| Crystal | Space group | System | Method | Remark | CBM effective mass [mₑ] | lab value |
|---|---|---|---|---|---|---|
| ScSb3Se4Te2 | Cm | -3% uniaxial strain along [010] | LDA | - | 0.29 | - |
| C32H30O8S2 | P-1 | at 1 GPa | PBEsol+D3(BJ) | doubtful: the result may have an error that comes from the set-up or the analysis | 4.11 | - |
| wurtzite GaP | P63mc | +3% shear strain between [1-100] and [0001] | HSE06 | doubtful | 0.29 | unstrained GaP (F-43m): electron mass 0.254 m_e |
| B1 P1 | P6₃/mmc, hexagonal | (0001)-plane biaxial strain: +1.5%, cell clamped out of plane | r²SCAN+rVV10 | - | 0.47 | unstrained B1 P1 (zincblende, F-43m): electron mass 0.67 m_e (300 K) |
| Rb2AgBr7 | I4/mmm | - | MS-PBEl | - | 0.34 | - |
| Sc2 Te3 | R-3c, rhombohedral | - | r²SCAN | doubtful | 0.75 | - |
| Ag2 As1 Cl6 K1 | R3, rhombohedral | same cell size and shape as KAg₂SbCl₆ | TASK | doubtful | 2.79 | - |
| beta-Be₃N₂ | - | - | rSCAN | - | 0.35 | - |
| F4 Ga1 H2 K3 | C2/m, monoclinic | - | r²SCAN | - | 1.15 | - |
| Al1 Ga1 S2 Se1 | Cmc2₁, orthorhombic | (010) in-plane biaxial strain of +1.6% | rev-vdW-DF2 | - | 0.42 | - |
| Li2HgSiS3Se | Cc | - | OFR2 | - | 0.20 | - |
| Al1 O3 Si1 | P-31m, trigonal | (0001) in-plane biaxial strain of +1% | HSE06 | doubtful: two programs disagree under PBEsol | 1.04 | - |
| Cs1 I1 O6 Pt1 | P312, trigonal | - | r²SCAN | - | 1.61 | - |
| Br1 Cl3 Sn1 | Pmn2₁, orthorhombic | P = 2 GPa | r²SCAN+D3(BJ) | - | 0.64 | - |
| Ga1 In1 N4 Sc1 Y1 | Pm, monoclinic | - | r²SCAN | - | 0.35 | - |
| Ti2RuNiP2 | I-42d | - | vdW-DF3-opt1 | - | 1.16 | - |
| Bi1 Na2 Te4 Y1 | P2/m, monoclinic | - | r²SCAN-L | doubtful | 0.24 | - |
| Bi2As2Se3Te3 | R3m | - | r²SCAN+rVV10 | - | 0.15 | - |
| Fe1 P4 Ru1 | P2/m, monoclinic | (001) in-plane biaxial strain of +2% | rMS-RPBEl | - | 1.06 | - |
| F1 Hg1 | I4/mmm, tetragonal | - | HSEsol | - | 0.40 | - |
| CH4N2S | P21/c | - | LDA | doubtful | 0.78 | - |
| Ge2 Sb1 Sc1 Te5 | P3m1, trigonal | P = 3 GPa | HSE06 | - | 0.19 | - |
| C₆H₂Br₂N₂O | P2₁2₁2₁, orthorhombic | - | r²SCAN+D3(BJ) | - | 4.10 | - |
| Y2ScInN4 | Fmmm | - | PBEsol | - | 0.26 | - |